Computed values

A sheet of SnSe (-1% biaxial strain in its plane) was studied in DFT (PBE), where its E_vac − E_CBM equals 3.42 eV. A freestanding sheet of WS2 was studied in HSE06 hybrid DFT, where its E_vac − E_CBM equals 3.98 eV. A sheet of SnBiSbTe4 (+1% biaxial strain in its plane) was studied in DFT (PBE), where its E_vac − E_CBM equals 4.43 eV. Within HSE06 hybrid DFT, a freestanding sheet of CuGaBr4 (+1% in-plane biaxial strain) is found to have an E_vac − E_CBM of 4.39 eV. A sheet of HfSn2SSe5 (-0.75% biaxial strain in its plane) was studied in DFT (PBEsol), where its E_vac − E_CBM equals 5.53 eV. Within PBE+rVV10L, a sheet of MoSSe (+3.6% uniaxial strain along a shortest lattice vector) (remark: doubtful) is found to have an E_vac − E_CBM of 3.89 eV. A freestanding sheet of Hf3S4Se2 (uniaxially strained in-plane by +1%, normal to a shortest lattice vector) was studied in DFT (PBE), where its E_vac − E_CBM equals 5.00 eV. Within DFT-LDA, a freestanding sheet of GeSnF2I2 (remark: doubtful) is found to have an E_vac − E_CBM of 4.71 eV. Within PBE0@PBE, a sheet of AlCl3 is found to have an E_vac − E_CBM of 1.41 eV. A freestanding sheet of WMoS4 was studied in HSE06@PBE, where its E_vac − E_CBM equals 3.59 eV. Within rSCAN, a sheet of SnO (+2% uniaxial strain in its plane, at right angles to a shortest lattice vector) (remark: doubtful: it relaxed to a cell whose proportions differ from the given one's by over 8%) is found to have an E_vac − E_CBM of 2.81 eV. A freestanding sheet of HfSSe was studied in HSE06@PBE, where its E_vac − E_CBM equals 4.59 eV. A freestanding sheet of BiSbSeTe2 (+1.5% in-plane biaxial strain) was studied in DFT (PBEsol) (remark: doubtful), where its E_vac − E_CBM equals 4.77 eV. A sheet of AgInI2 (-1.6% uniaxial strain along a shortest lattice vector) was studied in DFT (PBE), where its E_vac − E_CBM equals 3.44 eV. A freestanding sheet of In5GaSe6 was studied in PBE+D3(BJ) (remark: doubtful), where its E_vac − E_CBM equals 4.39 eV. Within HSE06@PBE, a sheet of Bi5SbSe9 is found to have an E_vac − E_CBM of 4.90 eV. Within MS2, a sheet of ZrSSe is found to have an E_vac − E_CBM of 5.16 eV. A freestanding sheet of HAlO2 was studied in r2SCAN+D4, where its E_vac − E_CBM equals 0.97 eV. A freestanding sheet of Pt3SeS5 (+1.5% in-plane biaxial strain) was studied in DFT (PBE) (remark: doubtful), where its E_vac − E_CBM equals 4.73 eV. A freestanding sheet of HfZrS4 was studied in SCAN, where its E_vac − E_CBM equals 5.27 eV. Within DFT-LDA, a freestanding sheet of BiSbIBr5 (remark: doubtful) is found to have an E_vac − E_CBM of 4.67 eV. Within DFT-LDA, a freestanding sheet of HfPtS2Se2 (+3.2% in-plane biaxial strain) (remark: doubtful) is found to have an E_vac − E_CBM of 5.50 eV. A freestanding sheet of Hf2TiS6 was studied in vdW-DF, where its E_vac − E_CBM equals 5.67 eV. A sheet of Ge2SSe (+0.5% biaxial strain in its plane) was studied in DFT (PBE) (remark: doubtful: it relaxed to a cell whose proportions differ from the given one's by over 8%), where its E_vac − E_CBM equals 3.22 eV.